monoclinic Mg4VPAs6 [Cm]; B3PW91 (remark: doubtful: it includes the strain energy of another functional's geometry); alloy formation enthalpy from the Cmc21 parent compounds Mg2PAs3 and Mg2VAs3: 1.256 meV atom⁻¹